Relaxed structures from a DFT study of an ordered monolayer of the sulfonic acid C8H18O3S (R-SO3H → RSO3* + H*, R = octyl, H* on a surface anion) on bare AlN(10-10)

They can include metastable forms, forms that only their symmetry keeps from distorting, and reference structures, such as a clean host or a free molecule. Many lattices were held, and may come from another functional. Learned potentials proposed many of the starting structures, and made any amorphous part.

A slab (24 Al, 16 C, 36 H, 24 N, 6 O and 2 S atoms), relaxed in rev-vdW-DF2 with the first 24 atoms held:
108
Lattice="-7.8182 1.4622 0 -0.3952 -5.8486 0 0 0 42" pbc="T T F"
N -2.651 -4.917 1
N -7.731 -1.993 1
N -4.993 -0.531 1
Al -6.907 -3.536 1.201
Al -4.17 -2.074 1.201
Al -1.432 -0.612 1.201
Al -1.557 -3.671 1.763
N -5.19 -3.458 1.84
N -2.452 -1.996 1.84
Al -6.638 -0.746 1.763
Al -3.9 0.716 1.763
N -7.532 0.928 1.84
N -1.293 -4.165 3.64
N -6.374 -1.241 3.64
N -3.636 0.221 3.64
Al -0.405 -5.829 3.68
Al -5.485 -2.905 3.68
Al -2.747 -1.443 3.68
Al -2.936 -4.384 4.512
N -6.57 -4.168 4.535
Al -0.198 -2.921 4.512
N -3.832 -2.706 4.535
N -1.094 -1.244 4.535
Al -5.279 0.003 4.512
N -2.664 -4.895 6.333
Al -6.85 -3.644 6.341
Al -4.114 -2.184 6.343
N -7.74 -1.965 6.327
N -5.009 -0.509 6.341
Al -1.37 -0.723 6.351
Al -1.57 -3.638 7.223
N -5.202 -3.441 7.246
N -2.482 -1.968 7.237
Al -6.659 -0.718 7.24
Al -3.906 0.73 7.242
N -7.534 0.962 7.236
N -1.279 -4.157 9.015
Al -5.493 -2.913 9.03
Al -2.691 -1.436 9.069
N -6.38 -1.257 9.064
Al -0.049 -0.01 9.058
N -3.631 0.223 9.081
Al -2.892 -4.382 9.907
N -6.562 -4.198 9.893
Al -0.262 -2.833 9.898
N -3.825 -2.736 9.883
N -1.094 -1.232 9.893
Al -5.288 -0.008 9.918
H -6.682 -3.901 10.875
H -3.99 -2.46 10.864
O -7.949 -2.079 11.634
O -5.107 -0.634 11.614
O -2.423 -4.425 11.684
S -1.192 -4.183 12.508
O -5.174 -4.265 12.576
S -4.746 0.16 12.891
O -0.705 -5.362 13.168
H -1.827 -2.013 13.154
H -7.009 0.038 13.414
O -3.538 -0.381 13.476
C -1.615 -2.943 13.71
C -6.102 -0.19 13.99
H -3.71 -3.238 14.107
H -6.051 -1.271 14.209
H -0.67 -2.819 14.263
C -2.758 -3.332 14.65
H -6.231 -4.112 14.883
H -2.663 -4.39 14.955
C -5.997 0.7 15.227
H -0.317 -0.603 15.441
H -2.636 -1.37 15.544
H -5.111 0.416 15.824
C -2.748 -2.416 15.879
H -4.895 -2.301 16.109
C -7.26 0.67 16.087
H -1.862 -2.646 16.503
H -7.399 -0.336 16.53
H -7.422 -3.136 16.734
C -4.009 -2.516 16.738
H -4.141 -3.553 17.105
C -7.618 -4.126 17.194
H -1.937 -5.3 17.321
H -3.816 -0.518 17.53
H -6.763 -4.32 17.87
C -3.975 -1.544 17.919
C -1.092 -5.516 18.004
H -6.118 -1.363 18.16
H -0.912 -0.661 18.444
H -3.09 -1.764 18.546
H -0.842 -3.473 18.674
C -5.229 -1.554 18.792
C -1.055 -4.467 19.115
H -3.192 -4.184 19.232
H -5.376 -2.563 19.225
H -4.987 0.479 19.479
H -8.028 -3.221 19.797
C -2.353 -4.396 19.92
C -5.18 -0.518 19.918
H -7.333 -0.232 20.127
H -2.563 -5.391 20.354
H -2.123 -2.343 20.628
H -4.315 -0.733 20.572
C -6.458 -0.47 20.754
C -2.321 -3.35 21.033
H -6.654 -1.441 21.237
H -6.396 0.293 21.546
H -3.279 -3.309 21.577
H -1.528 -3.571 21.765

A slab (24 Al, 16 C, 36 H, 24 N, 6 O and 2 S atoms), relaxed in rev-vdW-DF2 with the first 24 atoms held:
108
Lattice="-7.8182 1.4622 0 -0.3952 -5.8486 0 0 0 42" pbc="T T F"
N -2.651 -4.917 1
N -7.731 -1.993 1
N -4.993 -0.531 1
Al -6.907 -3.536 1.201
Al -4.17 -2.074 1.201
Al -1.432 -0.612 1.201
Al -1.557 -3.671 1.763
N -5.19 -3.458 1.84
N -2.452 -1.996 1.84
Al -6.638 -0.746 1.763
Al -3.9 0.716 1.763
N -7.532 0.928 1.84
N -1.293 -4.165 3.64
N -6.374 -1.241 3.64
N -3.636 0.221 3.64
Al -0.405 -5.829 3.68
Al -5.485 -2.905 3.68
Al -2.747 -1.443 3.68
Al -2.936 -4.384 4.512
N -6.57 -4.168 4.535
Al -0.198 -2.921 4.512
N -3.832 -2.706 4.535
N -1.094 -1.244 4.535
Al -5.279 0.003 4.512
N -2.668 -4.887 6.332
Al -6.851 -3.65 6.341
N -7.743 -1.973 6.327
Al -1.374 -0.713 6.339
N -5.004 -0.509 6.343
Al -4.11 -2.188 6.354
Al -1.576 -3.632 7.217
N -5.222 -3.436 7.238
N -2.454 -1.951 7.234
Al -6.646 -0.74 7.241
N -7.542 0.94 7.244
Al -4.309 -5.103 7.25
Al -0.401 -5.83 9.022
N -1.283 -4.17 9.012
Al -5.435 -2.91 9.069
Al -2.787 -1.462 9.06
N -6.388 -1.256 9.075
N -3.623 0.233 9.076
Al -2.97 -4.267 9.875
N -6.555 -4.211 9.899
Al -0.228 -2.918 9.891
N -3.833 -2.691 9.864
N -1.085 -1.256 9.894
Al -5.251 -0.044 9.957
H -6.691 -3.959 10.892
H -1.269 -0.993 10.875
O -2.411 -4.699 11.595
O -0.315 -3.409 11.675
O -5.194 -0.346 11.712
S -1.168 -4.435 12.396
O -0.426 -5.637 12.687
O -3.188 -1.022 12.98
S -4.628 -0.822 13.051
H -4.86 -4.383 13.527
H -2.534 -2.947 13.533
O -5.405 -1.943 13.547
C -1.755 -3.653 13.87
H -6.035 0.793 13.999
H -0.304 -2.083 14.063
C -4.948 0.624 14.051
H -2.217 -4.487 14.427
C -0.673 -2.93 14.666
H -7.627 -2.125 14.86
H -3.386 0.209 15.495
C -4.453 0.505 15.488
H -4.51 -3.213 15.638
H -2.216 -1.879 15.759
C -1.271 -2.413 15.978
H -5.003 -0.296 16.014
H -0.091 -0.608 16.092
C -5.019 -4.006 16.217
H -6.091 -3.726 16.213
H -1.543 -3.27 16.626
C -0.332 -1.477 16.737
H -7.188 -0.529 16.932
H -3.434 -4.296 17.664
C -4.504 -4.006 17.654
H -4.12 -1.881 17.735
H -1.916 -0.528 17.861
H -8.098 -3.478 18.146
C -0.927 -0.986 18.056
H -5.035 -4.777 18.243
C -4.663 -2.643 18.328
H -5.73 -2.347 18.299
H -1.122 -1.856 18.715
C -0.44 -5.827 18.793
H -6.859 1.045 18.959
H -3.099 -2.881 19.806
C -4.17 -2.601 19.774
H -3.781 -0.48 19.846
H -2.046 -4.986 19.969
C -1.025 -5.376 20.132
H -7.867 -1.963 20.192
H -4.703 -3.368 20.369
C -4.346 -1.231 20.429
H -5.41 -0.931 20.366
C -7.993 -2.854 20.832
H -0.744 -0.408 20.792
H -6.986 -3.241 21.06
H -0.631 -3.987 21.779
C -3.888 -1.199 21.886
H -2.828 -1.488 21.972
H -3.997 -0.195 22.325
H -4.475 -1.9 22.502

A slab (24 Al, 16 C, 36 H, 24 N, 6 O and 2 S atoms), relaxed in rev-vdW-DF2 with the first 24 atoms held:
108
Lattice="8.2133 4.3864 0 -2.3426 4.3864 0 0 0 42" pbc="T T F"
N 0.482 2.393 1
N 3.22 3.856 1
N 5.958 5.318 1
Al 1.306 0.851 1.201
Al 4.044 2.313 1.201
Al 6.782 3.775 1.201
Al -1.162 2.178 1.763
Al 1.576 3.64 1.763
N -2.057 3.853 1.84
Al 4.313 5.102 1.763
N 0.681 5.315 1.84
N 3.419 6.777 1.84
N -0.898 1.683 3.64
N 1.839 3.146 3.64
N 4.577 4.608 3.64
Al -0.01 0.019 3.68
Al 2.728 1.481 3.68
Al 5.466 2.944 3.68
Al 0.197 2.927 4.512
Al 2.935 4.389 4.512
N -0.699 4.605 4.535
Al 5.672 5.851 4.512
N 2.039 6.067 4.535
N 4.776 7.529 4.535
Al 1.36 0.743 6.343
Al 4.102 2.205 6.338
N 0.468 2.42 6.343
N 3.198 3.875 6.332
N 5.951 5.342 6.33
Al 6.845 3.662 6.351
Al 1.561 3.662 7.237
N -2.058 3.891 7.238
Al 4.304 5.128 7.221
N 3.392 6.792 7.222
N 0.668 5.341 7.251
Al 7.029 6.59 7.253
Al 2.73 1.485 9.031
N 4.582 4.588 9.011
Al 3.193 7.337 9.046
N 1.833 3.145 9.086
Al 8.149 4.368 9.066
N 7.309 6.066 9.076
Al 0.161 2.938 9.932
Al 2.966 4.397 9.888
N -0.7 4.611 9.893
Al 5.611 5.902 9.916
N 2.055 6.033 9.891
N 4.79 7.505 9.861
H -0.832 4.932 10.866
H 1.92 6.289 10.882
O 3.481 3.958 11.6
O 0.248 2.453 11.674
O 5.527 5.327 11.72
S 4.743 4.238 12.4
O 5.499 3.038 12.639
O 0.857 4.63 12.649
H -1.844 4.249 12.804
S 0.324 3.313 12.967
H 6.34 6.923 13.308
C -1.383 3.507 13.479
H 3.317 5.563 13.661
C 4.15 4.9 13.937
O 0.995 2.532 13.983
H 4.975 5.513 14.335
H 3.168 3.012 14.373
H 7.261 5.016 14.699
C 3.728 3.797 14.905
C -1.433 3.957 14.939
H -0.815 4.862 15.057
H 4.625 3.326 15.342
H 4.722 7.752 15.316
C 7.698 4.272 15.392
H 1.897 4.743 15.541
H -0.996 3.171 15.579
C 2.836 4.384 16.003
H 3.323 5.271 16.454
H 2.073 2.47 16.645
H 5.734 5.798 16.621
C 7.655 4.823 16.818
H 0.039 1.367 16.857
C 2.521 3.372 17.101
H 5.65 4.166 17.299
C 6.24 5.103 17.32
H 5.812 8.496 17.504
H 3.468 3.038 17.573
H 0.591 4.124 17.739
C 1.589 3.927 18.18
H 1.966 4.912 18.518
H 4.25 6.619 18.531
C 6.195 5.694 18.728
H 6.764 6.643 18.743
H 1.044 2.026 19.063
H 4.212 4.994 19.224
C 4.775 5.946 19.237
C 1.45 3.003 19.389
H 6.718 5.014 19.428
H 2.456 2.787 19.8
H -0.421 3.842 20.082
C 0.569 3.577 20.499
C 4.738 6.543 20.643
H 5.293 7.495 20.686
H 1.008 4.528 20.855
H 3.705 6.741 20.974
H -0.075 1.673 21.343
H 5.2 5.86 21.375
C 0.395 2.614 21.673
H 1.369 2.358 22.121
H -0.237 3.044 22.465

A slab (16 Al, 8 C, 18 H, 16 N, 3 O and 1 S atoms), relaxed in rev-vdW-DF2 with the first 16 atoms held:
62
Lattice="-5.0804 2.9243 0 -0.3952 -5.8486 0 0 0 42" pbc="T T F"
N -4.994 -0.531 1
N -2.256 0.931 1
Al -4.17 -2.074 1.201
Al -1.432 -0.612 1.201
Al -1.557 -3.671 1.763
N -2.452 -1.996 1.84
Al -3.9 0.716 1.763
N -4.794 2.39 1.84
N -1.293 -4.165 3.64
N -3.636 0.221 3.64
Al -0.405 -5.829 3.68
Al -2.747 -1.443 3.68
Al -2.936 -4.384 4.512
Al -0.198 -2.921 4.512
N -3.832 -2.706 4.535
N -1.094 -1.244 4.535
Al -4.109 -2.189 6.349
Al -1.374 -0.716 6.344
N -5.002 -0.51 6.334
N -2.275 0.957 6.335
Al -1.574 -3.639 7.219
N -2.461 -1.956 7.24
Al -3.914 0.735 7.246
N -4.813 2.406 7.237
N -1.297 -4.174 9.014
Al -5.432 -2.896 9.051
Al -2.781 -1.481 9.065
N -3.638 0.213 9.1
Al -2.971 -4.29 9.865
Al -0.223 -2.95 9.903
N -3.834 -2.702 9.911
N -1.075 -1.27 9.877
H -1.222 -0.953 10.846
O -1.987 1.02 11.591
O -0.421 -3.323 11.73
H -2.961 -2.261 12.342
S -1.482 -4.048 12.526
C -2.572 -2.82 13.216
O -0.903 -4.88 13.545
H -3.412 -3.417 13.612
H -1.074 -1.398 13.89
H -3.303 -0.291 13.951
C -1.947 -1.94 14.292
C -2.995 -0.939 14.796
H -1.59 -2.571 15.125
H -3.907 -1.488 15.094
H -3.947 1.505 15.563
H -1.611 0.483 15.657
C -2.516 -0.073 15.959
C -3.591 0.91 16.428
H -2.216 -0.721 16.804
H -4.475 0.345 16.784
H -4.96 -2.431 17.095
H -2.639 -3.414 17.172
C -3.521 -3.984 17.529
C -4.61 -3.006 17.973
H -5.092 2.268 18.327
H -2.776 1.28 18.402
H -3.294 -1.439 18.733
C -4.152 -2.045 19.069
H -4.957 -1.35 19.36
H -3.838 -2.593 19.972

A slab (16 Al, 8 C, 18 H, 16 N, 3 O and 1 S atoms), relaxed in rev-vdW-DF2 with the first 16 atoms held:
62
Lattice="-5.0804 2.9243 0 -0.3952 -5.8486 0 0 0 42" pbc="T T F"
N -4.994 -0.531 1
N -2.256 0.931 1
Al -4.17 -2.074 1.201
Al -1.432 -0.612 1.201
Al -1.557 -3.671 1.763
N -2.452 -1.996 1.84
Al -3.9 0.716 1.763
N -4.794 2.39 1.84
N -1.293 -4.165 3.64
N -3.636 0.221 3.64
Al -0.405 -5.829 3.68
Al -2.747 -1.443 3.68
Al -2.936 -4.384 4.512
Al -0.198 -2.921 4.512
N -3.832 -2.706 4.535
N -1.094 -1.244 4.535
Al -4.113 -2.179 6.341
N -5.01 -0.503 6.333
N -2.262 0.953 6.338
Al -1.373 -0.728 6.35
Al -1.566 -3.649 7.248
N -2.474 -1.984 7.234
Al -3.917 0.749 7.221
N -4.804 2.431 7.239
Al -2.708 -1.442 9.043
N -3.641 0.212 9.016
N -1.273 -4.16 9.102
Al -0.042 -0.016 9.065
N -3.809 -2.754 9.889
Al -0.228 -2.797 9.881
N -1.116 -1.226 9.895
Al -2.537 1.415 9.899
H -3.992 -2.463 10.859
O -4.746 -0.268 11.641
O -2.6 0.965 11.703
H -2.223 -1.606 12.235
S -3.626 0.223 12.531
C -2.869 -1.3 13.08
H -3.722 -1.997 13.167
O -4.08 1.023 13.636
H -1.286 -3.191 14.037
H -1.172 -0.653 14.268
C -2.107 -1.223 14.399
C -1.796 -2.654 14.858
H -2.748 -3.193 15.026
H -2.717 -0.702 15.157
H -5.164 -1.724 15.61
H -5.084 0.778 15.95
C -0.93 -2.725 16.114
C -0.57 -4.165 16.483
H -1.498 -4.744 16.665
H -1.457 -2.244 16.96
H -3.866 -3.263 17.136
H -3.808 -0.776 17.523
C -4.732 -1.365 17.698
C -4.356 -2.813 18.02
H -4.885 2.449 18.181
H -5.221 -0.907 18.58
H -2.514 -2.373 19.106
C -3.446 -2.949 19.239
H -3.167 -3.999 19.423
H -3.941 -2.569 20.148

A slab (16 Al, 8 C, 18 H, 16 N, 3 O and 1 S atoms), relaxed in rev-vdW-DF2 with the first 16 atoms held:
62
Lattice="-5.0804 2.9243 0 -0.3952 -5.8486 0 0 0 42" pbc="T T F"
N -4.994 -0.531 1
N -2.256 0.931 1
Al -4.17 -2.074 1.201
Al -1.432 -0.612 1.201
Al -1.557 -3.671 1.763
N -2.452 -1.996 1.84
Al -3.9 0.716 1.763
N -4.794 2.39 1.84
N -1.293 -4.165 3.64
N -3.636 0.221 3.64
Al -0.405 -5.829 3.68
Al -2.747 -1.443 3.68
Al -2.936 -4.384 4.512
Al -0.198 -2.921 4.512
N -3.832 -2.706 4.535
N -1.094 -1.244 4.535
Al -4.114 -2.18 6.342
N -5.005 -0.5 6.333
N -2.268 0.95 6.335
Al -1.368 -0.727 6.35
Al -1.574 -3.638 7.219
N -2.482 -1.968 7.24
Al -3.91 0.739 7.244
N -4.794 2.415 7.234
N -1.277 -4.164 9.016
Al -0.039 -0.017 9.049
Al -2.703 -1.437 9.067
N -3.637 0.215 9.096
Al -2.892 -4.398 9.896
N -3.813 -2.75 9.886
Al -0.267 -2.824 9.866
N -1.102 -1.226 9.898
H -3.983 -2.458 10.859
O -5.233 -0.637 11.608
O -2.446 -4.502 11.716
S -1.209 -4.155 12.502
H -2.068 -2.022 12.922
O -0.697 -5.262 13.265
C -1.716 -2.834 13.584
H -4.877 1.024 13.855
H -2.571 -3.24 14.153
C -0.571 -2.372 14.484
H -1.707 -0.615 15.033
H -5.193 -0.32 14.984
H -4.778 -3.062 15.454
C -1.064 -1.365 15.529
C -4.995 2.287 16.227
H -1.697 -1.884 16.276
H -1.515 -4.768 16.744
H -4.335 1.555 16.731
H -4.195 -1.16 17.02
C -0.786 -5.442 17.239
C -4.734 -1.68 17.837
H -0.948 -0.094 18.055
H -3.991 -2.351 18.311
H -0.871 -2.904 18.387
H -3.535 0.734 18.676
C -5.212 -0.652 18.863
C -4.073 0.175 19.459
H -0.675 -4.099 19.672
H -3.337 -0.472 19.965
H -4.442 0.903 20.198

A slab (40 Al, 16 C, 36 H, 40 N, 6 O and 2 S atoms), relaxed in rev-vdW-DF2 with the first 40 atoms held:
140
Lattice="-13.2937 -1.4621 0 -0.3952 -5.8486 0 0 0 42" pbc="T T F"
N -5.389 -6.379 1
N -13.207 -4.917 1
N -2.651 -4.917 1
N -10.469 -3.455 1
N -7.731 -1.993 1
Al -12.383 -6.46 1.201
Al -9.645 -4.998 1.201
Al -6.907 -3.536 1.201
Al -4.17 -2.074 1.201
Al -1.432 -0.612 1.201
N -10.665 -6.383 1.84
Al -4.295 -5.133 1.763
N -7.927 -4.92 1.84
Al -12.113 -3.671 1.763
Al -1.557 -3.671 1.763
N -5.19 -3.458 1.84
Al -9.376 -2.209 1.763
N -13.008 -1.996 1.84
N -2.452 -1.996 1.84
Al -6.638 -0.747 1.763
N -4.031 -5.627 3.64
N -11.849 -4.165 3.64
N -1.293 -4.165 3.64
N -9.112 -2.703 3.64
N -6.374 -1.241 3.64
Al -10.961 -5.829 3.68
Al -0.405 -5.829 3.68
Al -8.223 -4.367 3.68
Al -5.485 -2.905 3.68
Al -2.747 -1.443 3.68
N -12.045 -7.092 4.535
Al -5.674 -5.846 4.512
N -9.308 -5.63 4.535
Al -2.936 -4.384 4.512
N -6.57 -4.168 4.535
Al -10.754 -2.921 4.512
Al -0.198 -2.921 4.512
N -3.832 -2.706 4.535
Al -8.017 -1.459 4.512
N -1.094 -1.244 4.535
N -5.403 -6.361 6.327
Al -9.588 -5.108 6.345
N -13.21 -4.899 6.329
N -2.667 -4.89 6.345
N -10.479 -3.426 6.336
Al -4.111 -2.188 6.349
N -7.753 -1.972 6.337
Al -1.373 -0.717 6.345
Al -12.312 -6.58 6.35
Al -6.852 -3.645 6.351
Al -7.054 -6.567 7.226
N -10.667 -6.36 7.244
Al -4.335 -5.104 7.217
N -7.958 -4.892 7.236
Al -12.119 -3.642 7.223
Al -1.557 -3.638 7.21
N -5.202 -3.43 7.224
N -13.031 -1.972 7.242
N -2.452 -1.966 7.244
Al -9.386 -2.192 7.262
N -11.841 -4.17 9.02
N -6.369 -1.241 9.014
Al -13.629 -7.295 9.067
Al -10.986 -5.874 9.06
N -4.04 -5.653 9.065
Al -8.166 -4.365 9.068
N -1.271 -4.177 9.067
Al -5.486 -2.926 9.084
N -9.118 -2.717 9.122
Al -2.789 -1.476 9.065
Al -3.013 -4.259 9.656
N -12.04 -7.091 9.922
Al -5.746 -5.774 9.887
N -9.289 -5.67 9.888
Al -13.462 -4.38 9.885
N -6.563 -4.161 9.885
Al -10.822 -2.857 9.913
N -3.831 -2.717 9.89
Al -7.968 -1.472 9.917
N -1.089 -1.262 9.887
H -9.421 -5.357 10.86
H -1.216 -1.013 10.88
O -5.243 -0.586 11.628
O -13.13 -4.499 11.687
O -10.799 -3.665 11.655
O -7.532 -1.522 11.727
H -5.672 -3.409 11.913
H -11.197 -6.348 12.285
S -11.924 -4.158 12.542
S -6.259 -1.256 12.512
H -3.704 -4.857 12.846
H -3.529 -2.372 12.81
C -5.627 -2.871 12.88
C -11.446 -5.746 13.18
C -4.236 -2.859 13.505
H -12.395 -6.15 13.575
H -6.384 -3.313 13.551
O -12.259 -3.236 13.591
O -6.909 -6.343 13.706
C -3.795 -4.297 13.799
H -9.258 -1.858 13.804
H -9.44 -5.251 13.868
H -1.65 -4 13.989
H -1.649 -0.631 14.162
C -10.362 -5.724 14.251
H -4.597 -4.812 14.36
H -4.245 -2.273 14.442
C -2.491 -4.396 14.591
C -9.666 -1.317 14.68
H -10.61 -1.83 14.935
C -2.197 -5.828 15.045
H -8.013 -3.327 15.046
H -10.707 -5.124 15.113
H -13.365 -7.121 15.437
H -2.56 -3.743 15.482
H -8.202 -6.633 15.633
H -2.698 -0.373 15.565
H -0.389 -2.233 15.676
C -8.675 -1.429 15.839
H -6.33 -4.877 15.985
C -8.19 -2.869 16.04
C -0.596 -0.108 15.976
H -6.118 -2.369 16.373
H -8.987 -3.481 16.506
C -0.418 -1.526 16.523
H -1.1 -5.247 16.819
H -11.547 -2.939 16.771
H -9.139 -1.051 16.77
C -6.903 -2.984 16.858
C -6.407 -4.426 16.992
H -1.308 -1.793 17.124
H -4.282 -3.964 17.175
C -12.449 -3.155 17.368
H -7.165 -5.024 17.53
C -5.061 -4.535 17.708
H -4.721 -5.581 17.776
H -12.354 -4.182 17.757
H -7.054 -2.546 17.863
H -12.449 -2.468 18.23
H -5.121 -4.134 18.733

A slab (40 Al, 16 C, 36 H, 40 N, 6 O and 2 S atoms), relaxed in rev-vdW-DF2 with the first 40 atoms held:
140
Lattice="-13.2937 -1.4621 0 -0.3952 -5.8486 0 0 0 42" pbc="T T F"
N -5.389 -6.379 1
N -13.207 -4.917 1
N -2.651 -4.917 1
N -10.469 -3.455 1
N -7.731 -1.993 1
Al -12.383 -6.46 1.201
Al -9.645 -4.998 1.201
Al -6.907 -3.536 1.201
Al -4.17 -2.074 1.201
Al -1.432 -0.612 1.201
N -10.665 -6.383 1.84
Al -4.295 -5.133 1.763
N -7.927 -4.92 1.84
Al -12.113 -3.671 1.763
Al -1.557 -3.671 1.763
N -5.19 -3.458 1.84
Al -9.376 -2.209 1.763
N -13.008 -1.996 1.84
N -2.452 -1.996 1.84
Al -6.638 -0.747 1.763
N -4.031 -5.627 3.64
N -11.849 -4.165 3.64
N -1.293 -4.165 3.64
N -9.112 -2.703 3.64
N -6.374 -1.241 3.64
Al -10.961 -5.829 3.68
Al -0.405 -5.829 3.68
Al -8.223 -4.367 3.68
Al -5.485 -2.905 3.68
Al -2.747 -1.443 3.68
N -12.045 -7.092 4.535
Al -5.674 -5.846 4.512
N -9.308 -5.63 4.535
Al -2.936 -4.384 4.512
N -6.57 -4.168 4.535
Al -10.754 -2.921 4.512
Al -0.198 -2.921 4.512
N -3.832 -2.706 4.535
Al -8.017 -1.459 4.512
N -1.094 -1.244 4.535
N -5.402 -6.361 6.328
Al -9.587 -5.104 6.343
N -13.21 -4.901 6.331
N -2.668 -4.892 6.344
N -10.479 -3.423 6.336
N -7.752 -1.971 6.337
Al -1.376 -0.72 6.344
Al -12.313 -6.581 6.35
Al -6.851 -3.644 6.353
Al -4.11 -2.189 6.351
Al -7.054 -6.565 7.225
N -10.665 -6.354 7.238
Al -4.334 -5.107 7.219
N -7.958 -4.889 7.24
Al -12.12 -3.641 7.223
Al -1.557 -3.642 7.211
N -5.201 -3.431 7.228
N -13.035 -1.975 7.235
N -2.451 -1.968 7.25
Al -9.387 -2.186 7.259
N -11.838 -4.161 9.024
N -6.37 -1.238 9.015
Al -10.987 -5.862 9.053
N -4.036 -5.661 9.068
Al -8.167 -4.356 9.072
N -1.277 -4.191 9.065
Al -5.487 -2.924 9.087
N -9.115 -2.707 9.122
Al -13.241 -1.462 9.06
Al -2.78 -1.485 9.077
Al -3.016 -4.264 9.659
N -12.047 -7.077 9.889
Al -5.743 -5.773 9.883
N -9.298 -5.653 9.889
Al -13.452 -4.416 9.894
N -6.562 -4.162 9.889
Al -10.824 -2.831 9.901
N -3.832 -2.722 9.899
Al -7.976 -1.453 9.911
N -1.075 -1.289 9.905
H -9.452 -5.364 10.866
H -1.195 -1.016 10.893
O -5.24 -0.586 11.628
O -13.069 -4.634 11.696
O -10.861 -3.541 11.699
O -7.543 -1.494 11.719
H -5.658 -3.385 11.925
S -12.116 -3.783 12.51
S -6.273 -1.235 12.505
H -11.153 -6.601 12.738
C -5.676 -2.853 12.895
H -3.745 -4.848 13.039
O -12.735 -2.584 13.017
H -3.575 -2.368 12.975
H -9.745 -5.656 13.306
H -6.48 -3.297 13.509
C -10.751 -6.015 13.583
C -4.337 -2.842 13.62
O -6.92 -6.307 13.691
C -11.658 -4.825 13.877
H -9.378 -2.776 13.913
C -3.926 -4.275 13.97
H -12.638 -5.147 14.271
H -1.826 -3.897 14.363
H -1.691 -0.528 14.422
H -4.773 -4.785 14.467
H -4.413 -2.241 14.544
H -11.208 -4.133 14.606
H -8.227 -1.639 14.615
C -9.201 -2.122 14.789
C -10.667 -6.882 14.851
C -2.699 -4.347 14.876
H -11.265 -1.484 15.034
H -8.09 -4.62 15.11
C -2.371 -5.777 15.308
H -10.455 -6.231 15.722
H -2.892 -0.395 15.719
H -2.88 -3.727 15.775
H -7.013 -3.462 15.9
H -0.24 -2.022 15.889
H -13.637 -6.848 15.959
C -7.98 -3.992 16.014
C -9.109 -2.961 16.065
H -6.868 -6.55 16.281
H -10.069 -3.48 16.258
C -1.262 -5.861 16.354
C -0.55 -1.445 16.781
H -8.958 -2.29 16.934
H -5.792 -5.409 17.115
H -1.477 -1.926 17.145
C -6.772 -5.914 17.176
H -1.551 -5.269 17.245
C -7.91 -4.894 17.247
H -8.875 -5.424 17.362
H -11.831 -2.509 17.524
C -12.764 -2.99 17.859
H -12.528 -4.033 18.123
H -6.361 -0.718 18.063
H -7.798 -4.269 18.152
H -13.087 -2.477 18.779
